Simulation summary

We ran PET-OMat-S (machine-learned potential) on IrTi2N (R-3m, rhombohedral) and found that its bulk modulus is 231 GPa.
We ran PET-MAD-S 1.6 (machine-learned potential) on CuLaP (I4_1md, tetragonal) and found that its bulk modulus is 89 GPa.